First-principles data

Task: estimate the PBEsol on r2SCAN+rVV10 geometries result for a freestanding (-111)-oriented monoclinic Hf0.5Zr0.5O2 (P21/c) thin film with a thickness of 6 cation layers (Hf and Zr in alternate planes, 2×1 cell, bare, doped with 2 La for Hf and 1 O vacancy per 88 Å² cell, dopants in the middle layers) (remark: not checked against measurements).
Answer: La dissolution energy from hexagonal-phase La2O3, with monoclinic HfO2 as by-product 0.979 eV per La and unsigned change in vacuum-level step relative to the undoped film 0.30 eV